Simulation summary

We ran r2SCAN+rVV10 on trigonal Ta3Co6AsP5 (No. 159) (well-separated dopants) and found that its DOS within ~0.4 eV of EF is 0.553 states/eV per atom. When substitutional C on the B site in hexagonal TbIr3B2 (No. 191) (substituted fraction x = 1/12) is calculated with HSE06, the DOS within ~0.4 eV of EF is 0.232 states/eV per atom, the spin polarization P close to the Fermi level is -2.14 %, the total spin magnetic moment of the cell is 36.02 μ_B and the maximum atom-resolved spin moment is 6.036 μ_B. When CaTi2InGa3 (Fmm2) is calculated with GGA-PBEsol, the DOS within ~0.4 eV of EF is 0.762 states/eV per atom, the G_Hill is 49.72 GPa, the Young's modulus (Voigt–Reuss–Hill average) is 125.0 GPa, the Γ-point frequency of the computational cell's topmost phonon branch is 263.2 cm-1, the enthalpy of mixing ΔH_mix from the I4/mmm end members CaTi2Ga4 and CaTi2In4 is 20.04 meV atom⁻¹ and the ν (Hill average) is 0.257. When half-Heusler TiNiGe is calculated with GGA-PBEsol, the V/N is 14.6 Å³/atom. We ran LDA on the (110) surface of MnIr4 (I4/m) (12.7 Å film) (remark: not the ground state) and found that its net spin moment is 0.53 μB per atom. When substitutional Ag on the Zn site in cubic ordered Mg0.5Zn0.5Ni2 (No. 216) (substituted fraction x = 1/4) is calculated with PET-OMat-S (machine-learned potential), the energy of substitution is 0.39 eV. When a neutral Ni vacancy in cubic Ca3Ni4Sn4 (No. 217) (vs. pure elements, 33 atoms/cell) is calculated with r²SCAN, the ΔEf is 0.88 eV. We ran rVV10 on substitutional Ag on the Pt site in cubic LaPt4Zn (No. 216) (substituted fraction x = 1/16) (remark: doubtful: it includes the strain energy of another functional's geometry) and found that its energy of substitution is 0.93 eV. When a neutral Cs vacancy in tetragonal cesium tetrachloroplatinate(II) (Cs2PtCl4) (No. 123) (vs. pure elements, 28 atoms/cell) is calculated with GGA-PBEsol, the ΔEf is 4.34 eV. When monoclinic ordered Ga0.25Al0.75Sb (No. 8) is calculated with BEEF-vdW, the V/N is 30.6 Å³/atom. We ran LDA on a two-dimensional (2D) nanosheet of monoclinic HfPtS4 (No. 12) (layer number N = 1) and found that its cleavage energy is 0.28 J m-2. We ran GGA-PBEsol on substitutional Ge on the Ga site in tetragonal LaIr2Ga2 (No. 139) (substituted fraction x = 1/10) and found that its DOS within ~0.4 eV of EF is 0.460 states/eV per atom.